First-principles data

formula; space group; system; method; remark; result
TaNbAgS4; P3m1; 2D sheet, 2L; HSE03+SOC; doubtful; work function 6.0 eV
beryllium diphosphide (BeP2); P41212; (001) face, slab thickness = 8.5 Å; HSE06+BSE; -; "binding energy of the lowest direct exciton 0.667 eV; energy of the lowest bright exciton 2.028 eV"
YAgS2; P2/m; (100) face, slab thickness = 13.0 Å; r2SCAN meta-GGA; -; theoretical smallest direct gap 2.445 eV
tellurium(IV) bromide (TeBr4); C2/c; neutral Br vacancy defect (1-fold site), 30 atoms per supercell; r2SCAN+rVV10; -; "net spin moment of the cell 1 μB; largest spin moment on one atom 0.359 μB"
β-W-type Nb3In; -; Zr substituting for In, sublattice concentration 1/8; DFT-LDA; doubtful: it includes the strain energy of another functional's geometry; substitution energy -0.1 eV
Cs2TiBr5I; I4mm; (100) surface, 3.8 Å film; r2SCAN meta-GGA; -; electron affinity 4.6 eV
AlBNP; Pmc21; Ge substituting for B, sublattice concentration 1/8; DFT (PBEsol); -; substitution energy 2.0 eV
Fr2HgF2Cl2; I4/mmm; (100) face, slab thickness = 5.0 Å; PET-MAD-S 1.6 (machine-learned potential); -; surface energy 0.3 J/m2